Calculated properties

[DD-PBE0 on HSE06 geometries] monoclinic ZrO2 (P21/c), Mg-C pair (MgZr–CO), charge -1, spin 1/2, on the O site with 3 Zr at a mean 2.09 Å, about C1 symmetry, nucleus: Zr with 6 O at 2.10 to 2.29 Å and 1 C at 2.38 Å, 2.38 Å from the atom with the most spin (remark: this charge is never the stable one; the isotropic part is numerically unsure by about 3 MHz; the isotropic part lacks core polarization): ⁹¹Zr isotropic hyperfine coupling constant = -46.2 MHz